DFT results

At the rev-vdW-DF2 level, COOH adsorbed on Rh(111) precovered with 2.5 Me-amd per nm² (1.57 nm² cell, Me-amd: N,N'-dimethylacetamidinate) (remark: this method missed its lab check on clean surfaces) shows a formation energy (gas-phase references: H2O, CH4, H2) of 0.88 eV. According to HSE06 hybrid DFT, interstitial Si atom in the vicinity of the SiO2/Si3N4 interface (2.4 Å into the amorphous Si3N4 from interface 1, bonded to 2 N + 1 O + 1 Si at charge +2, bonded to 2 N + 1 Si at charge -2, Fermi level at the VBM of amorphous Si3N4, against Si) (remark: one site in one model; not checked against measurements) has a defect formation energy E_f for q = +2 of -0.62 eV. According to RPBE//rev-vdW-DF2, atomic H adsorbed on Al-terminated θ-CuAl2(001) precovered with 16.4 H per nm² (1.46 nm² cell) (remark: the same calculation in rev-vdW-DF2 missed its lab check on clean surfaces; the surface itself rearranges; the search may have missed a lower arrangement of the layer; may include a further rebuilding of the surface) has a formation energy E_f with respect to gaseous H2 of 0.19 eV and a ΔΔE_ads vs. clean surface (positive = weaker binding) of 0.22 eV. At the r2SCAN+rVV10//rev-vdW-DF2 level, adsorbed Ti(CH3)Cl2 on Si/Ti-terminated Ti5Si3(0001) (remark: the same calculation in rev-vdW-DF2 missed its lab check; run without spin, with rev-vdW-DF2's change with spin added; the program warned about an electronic state) shows a reaction energy to form it from solid titanium and gaseous CH4, HCl and H2 of -5.18 eV. According to HISS, a near-interface H interstitial at coherently strained In0.5Ga0.5P on GaAs(001) (4.2 Å into the GaAs from interface 1, bonded to 1 As + 1 Ga at charge +1, bonded to 1 Ga at charge -1, Fermi level at the VBM of GaAs, against H2 molecules) (remark: one site in one model; not checked against measurements) has a defect formation energy E_f for q = +1 of 0.64 eV and a defect formation energy E_f for q = 0 of 2.05 eV. According to RPBE//rev-vdW-DF2, CH2CH2I adsorbed on the Ir(111) surface precovered with 4.8 × 10^14 I atoms/cm² (periodic surface cell of 1.03 square nanometres) (remark: the same calculation in rev-vdW-DF2 missed its lab check on clean surfaces) has a formation energy (gas-phase references: CH4, HI, H2) of 2.88 eV and a ΔΔE_ads vs. clean surface (positive = weaker binding) of 1.09 eV. According to HSE06 hybrid DFT, interstitial O in amorphous In-Ga-Zn oxide (In:Ga:Zn = 4:2:3) (at a site where it rests at charge 0 as a peroxide ion, with O bonded to Ga at 1.96 Å, Zn at 2.07 Å, and O bonded to Zn at 2.19 Å, In at 2.29 Å, In at 2.37 Å, Fermi level at the conduction band minimum, against ½O2) (remark: a learned potential made the glass; not checked against measurements, and a related check on crystals missed; one site in one model) has an E^f (q = -2) of -0.13 eV. According to optB88-vdW//rev-vdW-DF2, AlCl2 on the Al/Co-terminated (110) surface of CoAl at an initial P coverage of 5.5 atoms nm⁻² (periodic surface cell of 0.91 square nanometres) (remark: the same calculation in rev-vdW-DF2 missed its lab check on clean surfaces; the program warned about an electronic state) has a formation energy referenced to solid Al and gas-phase HCl and H2 of -4.03 eV and a ΔΔE_ads vs. clean surface (positive = weaker binding) of -0.04 eV. According to HISS, the O-site F dopant in low-density a-InGaZnO4 (5.53 g/cc) (O site coordinated by one Zn (1.82 Å), one Ga (1.90 Å) and two In (2.21, 2.49 Å) in the pristine host, Fermi level at CBM, relative to ½F2 and ½O2) (remark: a learned potential made the glass; not checked against measurements; one site in one model) has an E^f (q = +1) of 0.32 eV. At the rev-vdW-DF2 level, cyclo[C(CHCH2)CHCHCHCH] adsorbed on Ni-terminated δ-Ni2Si(100) (axes b < a < c) precovered with 15.3 Si per nm² (periodic surface cell of 1.05 square nanometres) (remark: this method missed its lab check on clean surfaces) shows a ΔE_form (ref. CH4(g) and H2(g)) of 7.08 eV and a ΔΔE_ads vs. clean surface (positive = weaker binding) of 1.06 eV. At the HISS level, In_Si near the a-SiO2/a-InGaZnO4 interface (1.4 Å into the amorphous SiO2 from interface 1, at a site bonded to 4 O, Fermi level at the VBM of amorphous InGaZnO4, against tetragonal In and Si) (remark: one site in one model; a hybrid's energy for a metal is a doubtful reference; not checked against measurements) shows a defect formation energy E_f for q = +1 of 7.25 eV, a defect formation energy E_f for q = 0 of 7.97 eV and a defect formation energy E_f for q = -1 of 8.96 eV. At the HISS level, interstitial O in amorphous In-Ga-Zn-O with an In:Ga:Zn atomic ratio of 3:2:1 (at a site where it rests at charge 0 as a peroxide ion, with O bonded to In at 2.28 Å, In at 2.43 Å, In at 2.49 Å, and O bonded to In at 2.14 Å, In at 2.20 Å, In at 2.43 Å, Fermi level at the conduction band minimum, against ½O2) (remark: a learned potential made the glass; not checked against measurements, and a related check on crystals missed; one site in one model) shows an E^f (q = 0) of 1.28 eV and an E^f (q = -2) of -2.51 eV.